Computed values

trigonal K2TiF6 (#164), (01-11) slab, outermost layer 2 F, subsurface F
functional: r2SCAN meta-GGA
surface energy per unit area: 0.22 J/m^2

epsilon-CoSi, (110) slab, outermost layer Si, subsurface CoSi
functional: r2SCAN meta-GGA
surface energy per unit area: 2.17 J/m^2